We ran ωB97X-D3(BJ) on the pre-reactive complex for the protonolysis reaction RuOF4 + CH3OH → RuO(CH3O)F3 + HF in the gas phase (calculated as a singlet) and found that its Ru-F distance (bond that the reaction breaks) is 1.86 Å, its Ru-F Mayer bond order (bond that the reaction breaks) is 0.78, its H-O distance (bond that the reaction breaks) is 0.97 Å, its H-O Mayer bond order (bond that the reaction breaks) is 0.94, its Ru-O distance (bond that the reaction forms) is 2.31 Å and its Ru-O Mayer bond order (bond that the reaction forms) is 0.36.